First-principles data

According to r2SCAN, cubic Laves phase Ir2Ho has a plasma energy ħω_p of 2.5 eV, an rms Fermi velocity √⟨v_F²⟩ of 0.29 ×10⁶ m/s, an ω_log of 11 meV, a root-mean-square phonon energy ħω_2 weighted by electron–phonon coupling of 12 meV, a λ⟨ω²⟩ of 54 meV² and a λ-weighted median phonon energy of 10 meV. According to r2SCAN, the manganese palladium arsenide MnPdAs [P-62m, hexagonal] has a mean on-site force constant Φii of Mn of 55 N/m, a mean on-site force constant Φii of Pd of 77 N/m and a mean on-site force constant Φii of As of 128 N/m. At the r2SCAN level, CaSiB2O6 [R-3, rhombohedral] shows a static dielectric constant ε0 of 8.4. At the r2SCAN+U level, VSF3 [P21/c, monoclinic] (remark: without LO-TO splitting) shows a maximum zone-center phonon frequency (no LO-TO splitting) of 677 cm⁻¹. According to r2SCAN, ordered AlAs0.5P0.5 [I-42d, tetragonal] has a static dielectric constant ε0 of 9.9. According to r2SCAN+rVV10, YbOCl (ytterbium oxychloride) [R-3m, rhombohedral] has a one-dimensional rms displacement of Yb atoms at 0 K of 0.030 Å, a one-dimensional rms displacement of O atoms at 0 K of 0.052 Å and a one-dimensional rms displacement of Cl atoms at 0 K of 0.052 Å. According to r2SCAN, the scandium zirconium fluoride ScZr3F15 [R-3c, rhombohedral] (temperature: 300 K) has a median mean free path of heat-carrying phonons of 7.8 nm, a median vg of heat-carrying phonons of 2.7 km s⁻¹ and a median phonon lifetime (heat-carrying modes) of 2.6 ps. According to r2SCAN+SOC, the barium cadmium antimonide Ba3Cd2Sb4 [C2/m, monoclinic] (remark: The undoped crystal's own electrons and holes change the coefficient by 10 μV/K or more up to 10²⁰ per cm³ at 300 K, up to 10²⁰ at 600 K and up to 10²¹ at 900 K, and the second set's often at heavier doping and lower temperature too. Those values, of which some even have their sign reversed, hang on the overlap, and on giving electrons and holes the same relaxation time. r2SCAN can close a real gap. HSE06 gives these bands no gap) has an intrinsic thermopower at room temperature of -8 μV K⁻¹, an intrinsic thermopower at 600 K of -9 μV K⁻¹ and an intrinsic thermopower at 900 K of -14 μV K⁻¹. At the r2SCAN level, Al5C3N [P63mc, hexagonal] shows an Al c-axis RMS displacement at 298 K of 0.061 Å, a u_rms,⊥c(Al, 298 K) of 0.063 Å, a C c-axis RMS displacement at 298 K of 0.062 Å, a u_rms,⊥c(C, 298 K) of 0.060 Å, a N c-axis RMS displacement at 298 K of 0.059 Å and a u_rms,⊥c(N, 298 K) of 0.065 Å. According to r2SCAN, AgTaO3 (silver tantalate) [P4/mbm, tetragonal] (remark: has imaginary modes) has a most negative phonon frequency of -69 cm⁻¹ and a max. phonon frequency of 936 cm⁻¹. At the r2SCAN level, Al4ZnAs4Se [R3m, rhombohedral] (temperature: 300 K) shows a 100 × F_cubic/F_harmonic at classical thermal displacements of 16, a four-phonon scattering as a percentage of all scattering of heat-carrying phonons of 12 and a percentage contribution of tunneling to thermal conductivity of 0.00. At the r2SCAN level, SrLu2O4 (strontium lutetium oxide) [Cmcm, orthorhombic] (temperature: 600 K) shows a 100 × F_cubic/F_harmonic at classical thermal displacements of 22, a four-phonon scattering as a percentage of all scattering of heat-carrying phonons of 13 and a percentage contribution of tunneling to thermal conductivity of 11.